Computed values

Calculations on Mg on Hf's site next to Nb on Hf's site in monoclinic HfO2 (P21/c) with r²SCAN (remark: the host may rearrange around Mg_Hf–Nb_Hf(+1)) yield a metastable (+/0) charge transition level above the VBM of 0.40 eV.